Calculated properties

monoclinic intermetallic Sc2Hf [C2/m] by r2SCAN meta-GGA => states at the Fermi level per eV per atom of its element (Sc 3d) 0.64, states at the Fermi level per eV per atom of its element (Hf 5d) 0.66
tetragonal Ca4SnSb (calcium tin antimonide) [P4/mmm] by r2SCAN meta-GGA => interband ε2 (0.5 eV) 0.19, interband ε2 (0.75 eV) 0.08, interband ε2 (1 eV) 0.16, interband ε2 (1.25 eV) 3.5, interband ε2 (1.5 eV) 2.5, interband ε2 (2 eV) 4.7
trigonal TlGeSbO6 [P-31c] by r2SCAN meta-GGA => nearest neighbours (Ge–O) 1.90 Å, nearest neighbours (Sb–O) 1.98 Å, nearest neighbours (Tl–O) 2.29 Å
hexagonal CuNiO2 (copper nickel oxide) [P6_3/mmc] by r2SCAN+U => mean Bader basin volume (Cu) 13.6 Å³, mean Bader basin volume (Ni) 7.6 Å³, mean Bader basin volume (O) 10.4 Å³
orthorhombic Rb5O2F [Cmcm] by r2SCAN+rVV10 shifted to the HSE06 gap => refractive index at 589 nm (along a) 1.69, refractive index at 589 nm (along b) 1.91, refractive index at 589 nm (along c) 1.94
tetragonal intermetallic Ta5Fe [P4/mmm] by r2SCAN meta-GGA => elastic constant (C11) 285 GPa, elastic constant (C12) 157 GPa, elastic constant (C13) 160 GPa, elastic constant (C33) 277 GPa, elastic constant (C44) 76.1 GPa, elastic constant (C66) 68.6 GPa
ScIrPdGa [I-4m2] by r2SCAN meta-GGA => resistivity times mean free path along worst axis 53.4 ×10⁻¹⁶ Ω m²
orthorhombic intermetallic V5Fe6Ga [Immm] by r2SCAN meta-GGA => nearest neighbours (V–Fe) 2.50 Å, nearest neighbours (Fe–Ga) 2.59 Å
trigonal Ba3Fe2SnO9 (barium iron tin oxide) [P-3m1] by r2SCAN+U => bulk modulus 144 GPa
triclinic C10H9N3OS [P-1] by r2SCAN+rVV10 => elastic constant (C11) 29.7 GPa, elastic constant (C12) 10.6 GPa, elastic constant (C13) 9.4 GPa, elastic constant (C22) 11.9 GPa, elastic constant (C23) 5.9 GPa, elastic constant (C33) 28.0 GPa
tetragonal intermetallic Y5Mg4Ru4 [I4/m] by r2SCAN meta-GGA => unscreened plasma energy of free electrons 2.79 eV, least unscreened plasma energy over polarisations 2.54 eV, lowest plasmon 10.09 eV, plasmonic quality −ε1/ε2 at 633 nm 0.25, sunlight absorbed by an opaque piece 38 %, daylight through a 10 nm film 20 %
orthorhombic CdNpO4 (cadmium neptunium oxide) [Cmmm] by r2SCAN meta-GGA => mean electron mass 3.40 electron masses
orthorhombic Mg2BiBr (magnesium bismuth bromide) [Cmcm] by r2SCAN+rVV10 => hole density of states mass 0.81 m_e, effective density of valence states at 300 K 1.8e+19 per cm³, distance to the next valence band 0.52 eV
triclinic MgAgPO4 [P-1] by r2SCAN meta-GGA => elastic constant (C24) 13.5 GPa, elastic constant (C25) -4.1 GPa, elastic constant (C26) 5.5 GPa, elastic constant (C34) 18.4 GPa, elastic constant (C35) -2.2 GPa, elastic constant (C36) -0.9 GPa
trigonal SbSeF [P3m1] by HSE06 hybrid DFT => computed least direct gap 1.21 eV, computed band gap with spin-orbit coupling 1.08 eV, computed least direct gap with spin-orbit coupling 1.11 eV
tetragonal intermetallic Ti4VAu3 [P4/mmm] by r2SCAN meta-GGA => site moments (V) 1.10 μB